F8 Ni2 Sr1 Zn1 in Cmmm, oxygen replacing fluorine (next to 2 Ni and 1 Zn), site fraction 1/32 by HSE06 → M_tot per cell 17 μ_B, maximum spin magnetic moment on a single atom 1.818 μ_B
(100) H2 O5 V2 surface in C2/m, 11.9 Å thin film by HSE06 → VBM depth below vacuum 6.72 eV
(110) Al5 Rh4 Ru1 surface in P4/mmm, 4.2 Å thin film by HSE12 (remark: doubtful: it includes the strain energy of another functional's geometry) → surface energy per unit area 2.48 J m-2
Ba3 H10 Rh2 Sr1 in Pmm2 by PBEsol → Sr2RhH5–Ba2RhH5 mixing energy (I4mm endmembers as reference) 6.537 meV/atom
I5 K1 Na4 in Immm by HSE06 → E_form -1.51 eV/atom
Ga1 In1 O4 Zn1 in R3m, rhenium replacing gallium, site fraction 1/4 by r2SCAN (remark: doubtful: differences from other cells or methods may come from unequal k-meshes, smearings or other settings) → maximum spin magnetic moment on a single atom 2.013 μ_B
Mg1 O4 W1 in I41/a by PBEsol → frequency of the highest optical mode at Γ in the computed cell 880.2 cm-1
Nb1 S4 Se2 Sn2 in C2/m by r2SCAN+D3(BJ) → near-Fermi-level density of states (DOS, window half-width ≈ 0.4 eV) 0.280 states/eV per atom
(110) In4 Ni3 surface in C2/m, 3.9 Å thin film by r2SCAN → mean distance to the closest neighbouring atom 2.435 Å, slab thickness d between the centres of the outermost atoms 4.130 Å, minimum nearest-neighbour distance 2.364 Å
Pb7 S2 Se4 Sn1 Te2 in I4/mmm by r2SCAN → mass per unit volume 7.615 g/cm³, mean distance to the closest neighbouring atom 3.012 Å, unit cell dimension a 6.232 Å, c-axis lattice parameter 24.75 Å, mean Sn–neighbor distance (6 nearest neighbors) 3.074 Å, mean Pb–neighbor distance (6 nearest neighbors) 3.114 Å
In1 Ir1 Y2 in P4/mmm, zinc replacing indium, site fraction 1/8 by r2SCAN → substitution energy E_sub 0.61 eV
In3 Pd7 in C2/m by HISS → near-Fermi-level density of states (DOS, window half-width ≈ 0.4 eV) 0.218 states/eV per atom
(11-20) Bi2 Sr3 surface in P-3m1, 8.4 Å thin film by HSEsol → theoretical Eg^dir 0.529 eV
Ti4AgAu3Zn8 in I4/mmm by PBEsol → mass per unit volume 9.616 g/cm³, mean distance to the closest neighbouring atom 2.763 Å, unit cell dimension a 7.848 Å, c-axis lattice parameter 7.926 Å, mean Au–neighbor distance (12 nearest neighbors) 2.784 Å, mean Ag–neighbor distance (12 nearest neighbors) 2.783 Å
Ga4NAs2Sb in I-4, P substituting for N, 1 in 4 by r2SCAN → unit cell dimension a 5.579 Å, c-axis lattice parameter 10.97 Å, mean distance between the dopant and its 4 nearest neighbours 2.337 Å, ΔV/V (per-atom volumes) 3.380 %
Al1 Mn1 Te4 in P2/m by rev-vdW-DF2+SOC → magnetization M 0.46 μ_B/atom
As1 Ga1 In1 P1 in P-4m2, neutral phosphorus on the arsenic site, 32 atoms per supercell, pure elements as reference by HSE06 → defect formation energy -0.03 eV
As1 Hf6 Mn1 P1 in P-6 by MS-B86bl → near-Fermi-level density of states (DOS, window half-width ≈ 0.4 eV) 0.742 states/eV per atom, spin polarization P close to the Fermi level 0.65 %, maximum spin magnetic moment on a single atom 1.340 μ_B
Pd9Al2Bi in P4/mmm, neutral Pd vacancy (site 1 of 4), 48-atom cell by r2SCAN → near-Fermi-level density of states (DOS, window half-width ≈ 0.4 eV) 0.556 states/eV per atom
Hf3P in I-4, (100) surface, 10.6 Å film by HSE06 → near-Fermi-level density of states (DOS, window half-width ≈ 0.2 eV) 0.472 states/eV per atom
(110) Ga1 Pt5 Zn4 surface in P4/mmm, 8.0 Å thin film by rev-vdW-DF2 → E_vac − EF 4.91 eV
Zr5Sn3Si in P63/mcm, Ga substituting for Si, 1 in 4 by PBEsol → substitution energy E_sub 0.53 eV
Co4 Cu2 Ni1 Ru1 in Immm by r2SCAN → V/N 11.5 A^3/atom
Te2 Ti1 in P63mc, isolated sheet, 2 layers thick by r2SCAN+D3(BJ) → cleavage energy 0.42 J m-2
(010) Al3 Ir1 surface in Cmcm, 9.5 Å thin film by PBEsol → near-Fermi-level density of states (DOS, window half-width ≈ 0.2 eV) 0.476 states/eV per atom
(010) C5 Mo2 Si3 surface in Imm2, 22.9 Å thin film by MS1 (remark: doubtful: it includes the strain energy of another functional's geometry) → surface energy per unit area 1.64 J m-2
(001) Au1 In2 Pd8 surface in C2/m, 18.1 Å thin film by r2SCAN+SOC → near-Fermi-level density of states (DOS, window half-width ≈ 0.2 eV) 0.536 states/eV per atom
Au2 Mg4 Zn1 in R-3m, tin replacing zinc, site fraction 1/7 by r2SCAN+SOC → near-Fermi-level density of states (DOS, window half-width ≈ 0.4 eV) 0.289 states/eV per atom
(001) Se2 Ti1 surface in Fd-3m, 7.5 Å thin film by PBEsol → surface energy per unit area 0.47 J m-2
Cd2 Hg3 S2 Se2 Te1 in Pm by PBEsol → E_form -0.30 eV/atom
(11-20) Au1 Sb1 Sn2 surface in R-3m, 6.3 Å thin film by LDA → near-Fermi-level density of states (DOS, window half-width ≈ 0.2 eV) 0.489 states/eV per atom
Bi2 Hf3 Pd3 Sb1 in P-6 by N12 → V/N 19.9 A^3/atom